Simulation summary

[PBEsol] SbAlAs2 (P3m1): calculated density = 4.754 g cm⁻³, average nearest-neighbor distance ⟨d_NN⟩ = 2.654 angstrom, cell parameter a = 4.610 angstrom, c lattice constant = 5.666 angstrom, average Sb-site bond length (4 nearest neighbors) = 2.667 angstrom
[PBEsol] Ga3Al3P2N4 (Cm): calculated density = 4.211 g cm⁻³, average nearest-neighbor distance ⟨d_NN⟩ = 1.997 angstrom, cell parameter a = 5.814 angstrom, cell length b = 10.17 angstrom, c lattice constant = 5.445 angstrom, cell angle beta (conventional cell) = 90.23 °